Calculated properties

At the DFT (r2SCAN) level, the (001) facet of iron trialuminide (FeAl3) (P42/mnm, no. 136) (Al termination above FeAl) shows an unoccupied surface-state depth (E_c − E_ss) of 0.29 eV and an average surface stress (f_xx + f_yy)/2 (positive in tension) of -0.7 N/m.

According to r²SCAN+U, the (110) facet of nickel selenite (NiSeO3) (Pnma, no. 62) (a half layer of Se2O2 termination above O) has an unoccupied surface-state depth (E_c − E_ss) of 0.53 eV and an average surface stress (f_xx + f_yy)/2 (positive in tension) of 0.2 N/m.

According to DFT (r2SCAN), the KNaGdNbO5 (100) surface (P4/nmm, no. 129) (2 O termination above KNaGdNbO) has an unoccupied surface-state depth (E_c − E_ss) of 0.53 eV and an average surface stress (f_xx + f_yy)/2 (positive in tension) of -0.2 N/m.

According to DFT (r2SCAN), the BaZn2Si2O7 (001) surface (Cmcm, no. 63) (a half layer of Zn termination above 2 O) has an unoccupied surface-state depth (E_c − E_ss) of 0.12 eV and an average surface stress (f_xx + f_yy)/2 (positive in tension) of 0.8 N/m.

At the DFT (r2SCAN) level, the (01-12) surface of SrHf(BO3)2 (R-3) (ending in O over B, O, O and SrHf) shows an unoccupied surface-state depth (E_c − E_ss) of 0.46 eV and an average surface stress (f_xx + f_yy)/2 (positive in tension) of 0.5 N/m.

At the DFT (r2SCAN) level, the orthorhombic distrontium germanide (001) surface (Pnma, no. 62) (Sr termination above Ge) shows an unoccupied surface-state depth (E_c − E_ss) of 0.41 eV and an average surface stress (f_xx + f_yy)/2 (positive in tension) of 0.1 N/m.

At the DFT (r2SCAN) level, the LiGeTaO5 (11-2) surface (C2/c, no. 15) (O termination above O and Li) shows an unoccupied surface-state depth (E_c − E_ss) of 0.16 eV and an average surface stress (f_xx + f_yy)/2 (positive in tension) of 1.9 N/m.

At the r²SCAN+rVV10 level, the C2H8Br3CuNO (001) surface (P-1, no. 2) (Br termination above H and Cu) shows an unoccupied surface-state depth (E_c − E_ss) of 0.15 eV and an average surface stress (f_xx + f_yy)/2 (positive in tension) of 0.1 N/m.

According to DFT (r2SCAN), the (010) facet of indium chromium sulfide In7Cr9S24 (Cm, no. 8) (In termination above 2 S, InCr2S4, 2 S, Cr and CrS) has an unoccupied surface-state depth (E_c − E_ss) of 0.31 eV and an average surface stress (f_xx + f_yy)/2 (positive in tension) of 0.4 N/m.

At the DFT (r2SCAN) level, the (01-11) facet of strontium magnesium hydride Sr2MgH6 (P-3m1, no. 164) (2 H termination above H) shows an unoccupied surface-state depth (E_c − E_ss) of 0.12 eV and an average surface stress (f_xx + f_yy)/2 (positive in tension) of 0.4 N/m.

At the r²SCAN+rVV10 level, the hexagonal antiperovskite Ba3SbN (11-20) surface (Ba termination above BaSbN) shows an unoccupied surface-state depth (E_c − E_ss) of 0.77 eV and an average surface stress (f_xx + f_yy)/2 (positive in tension) of -0.1 N/m.

According to DFT (r2SCAN), the (110) surface of sulvanite Cu3VS4 (P-43m) (ending in half a plane of Cu over S) has an unoccupied surface-state depth (E_c − E_ss) of 0.19 eV and an average surface stress (f_xx + f_yy)/2 (positive in tension) of 0.1 N/m.

At the DFT (r2SCAN) level, the (10-10) facet of strontium zinc nitride SrZn2N2 (P-3m1, no. 164) (a half layer of Sr termination above ZnN) (remark: The ionisation energy lies outside the usual range, so it may be wrong) shows an unoccupied surface-state depth (E_c − E_ss) of 0.49 eV and an average surface stress (f_xx + f_yy)/2 (positive in tension) of 1.5 N/m.

According to DFT (r2SCAN), the (001) facet of strontium magnesium germanide SrMgGe (Pnma, no. 62) (Sr termination above Ge) has an unoccupied surface-state depth (E_c − E_ss) of 0.16 eV and an average surface stress (f_xx + f_yy)/2 (positive in tension) of 0.6 N/m.

At the DFT (r2SCAN) level, the (100) facet of calcium ruthenium oxide Ca4Ru2O9 (P21/c, no. 14) (a half layer of Ca termination above O and CaO) shows an unoccupied surface-state depth (E_c − E_ss) of 0.24 eV and an average surface stress (f_xx + f_yy)/2 (positive in tension) of 0.5 N/m.

According to DFT (r2SCAN), the Ba3(BO3)As (11-24) surface (P63/mmc, no. 194) (BaO termination above BaBOAs) has an unoccupied surface-state depth (E_c − E_ss) of 0.41 eV and an average surface stress (f_xx + f_yy)/2 (positive in tension) of -0.4 N/m.

According to r²SCAN+rVV10, the Al2Te2Se (010) surface (Imm2, no. 44) (AlTe termination above Se) has an unoccupied surface-state depth (E_c − E_ss) of 0.12 eV and an average surface stress (f_xx + f_yy)/2 (positive in tension) of 0.5 N/m.

At the DFT (r2SCAN) level, the Ag3AsSe3 (11-20) surface (R3c, no. 161) (Se termination above a half layer of As and Ag) shows an unoccupied surface-state depth (E_c − E_ss) of 0.97 eV and an average surface stress (f_xx + f_yy)/2 (positive in tension) of 0.4 N/m.

At the DFT (r2SCAN) level, the Ca3BN3 (210) surface (P4/mmm, no. 123) (a half layer of Ca2N termination above CaBN2) shows an unoccupied surface-state depth (E_c − E_ss) of 0.24 eV and an average surface stress (f_xx + f_yy)/2 (positive in tension) of 0.6 N/m.

At the DFT (r2SCAN) level, the (100) facet of lanthanum zinc oxide La2Zn2O5 (Pnma, no. 62) (2 O termination above O) shows an unoccupied surface-state depth (E_c − E_ss) of 0.22 eV and an average surface stress (f_xx + f_yy)/2 (positive in tension) of -0.9 N/m.

According to DFT (r2SCAN), the (001) facet of magnesium hydroxyfluoride (Mg(OH)F) (Pnma, no. 62) (H termination above a half layer of F, O and 2 Mg) has an unoccupied surface-state depth (E_c − E_ss) of 0.36 eV and an average surface stress (f_xx + f_yy)/2 (positive in tension) of 0.1 N/m.

At the r²SCAN+U level, the BaFe2(P2O7)F2 (100) surface (Pmmn, no. 59) (a half layer of Fe termination above 2 O) shows an unoccupied surface-state depth (E_c − E_ss) of 0.61 eV and an average surface stress (f_xx + f_yy)/2 (positive in tension) of 0.6 N/m.

According to r²SCAN+rVV10, the (21-30) surface of Sr4OCl6 (P63mc) (ending in Cl over Cl (out of SrOCl), Cl, half a plane of Sr, Sr, 2 Cl, half a plane of Sr, SrO (out of SrOCl) and Cl) has an unoccupied surface-state depth (E_c − E_ss) of 0.17 eV and an average surface stress (f_xx + f_yy)/2 (positive in tension) of 0.2 N/m.

According to r²SCAN+rVV10, the C12H12BIN8Pb (1-11) surface (P-1, no. 2) (H (out of BC3NH3) termination above C (out of C2N2H), H (out of NH), CH, H (out of PbCH2), a half layer of N, PbCH (out of PbCH2), C, C, N (out of NH), CN2H (out of C2N2H), NH, C2H, BC3NH2 (out of BC3NH3) and CN2H2I) has an unoccupied surface-state depth (E_c − E_ss) of 0.43 eV and an average surface stress (f_xx + f_yy)/2 (positive in tension) of 0.0 N/m.

According to r²SCAN+U, the VSiF6 (01-12) surface (R-3, no. 148) (F termination above 2 F) has an unoccupied surface-state depth (E_c − E_ss) of 1.05 eV and an average surface stress (f_xx + f_yy)/2 (positive in tension) of 0.4 N/m.

At the r²SCAN+U level, the ZnVP2O7 (110) surface (P21/c, no. 14) (O termination above O and ZnVO5) shows an unoccupied surface-state depth (E_c − E_ss) of 0.49 eV and an average surface stress (f_xx + f_yy)/2 (positive in tension) of 2.3 N/m.

According to DFT (r2SCAN), the rhombohedral aluminium carbide (01-15) surface (Al termination above Al and C) has an unoccupied surface-state depth (E_c − E_ss) of 1.22 eV and an average surface stress (f_xx + f_yy)/2 (positive in tension) of -1.5 N/m.

At the DFT (r2SCAN) level, the AgBS2 (110) surface (I-42d, no. 122) (S termination above AgB) shows an unoccupied surface-state depth (E_c − E_ss) of 0.16 eV and an average surface stress (f_xx + f_yy)/2 (positive in tension) of 1.5 N/m.

According to DFT (r2SCAN), the Zn2Sn2AsP3 (100) surface (C2, no. 5) (a half layer of P termination above ZnSn) has an unoccupied surface-state depth (E_c − E_ss) of 0.27 eV and an average surface stress (f_xx + f_yy)/2 (positive in tension) of 0.9 N/m.

At the DFT (r2SCAN) level, the (121) surface of Sr3MgGe2 (Ibam) (ending in Sr over Sr) shows an unoccupied surface-state depth (E_c − E_ss) of 0.34 eV and an average surface stress (f_xx + f_yy)/2 (positive in tension) of 0.1 N/m.

At the DFT (r2SCAN) level, the (001) facet of lanthanum copper oxyselenide (LaCuOSe) (P4/nmm, no. 129) (a half layer of Cu termination above Se) shows an unoccupied surface-state depth (E_c − E_ss) of 0.18 eV and an average surface stress (f_xx + f_yy)/2 (positive in tension) of -0.9 N/m.

At the r²SCAN+U level, the (0001) facet of barium tantalum vanadium oxide Ba3Ta2VO9 (P-3m1, no. 164) (a half layer of V termination above Ba) shows an unoccupied surface-state depth (E_c − E_ss) of 0.52 eV and an average surface stress (f_xx + f_yy)/2 (positive in tension) of -1.0 N/m.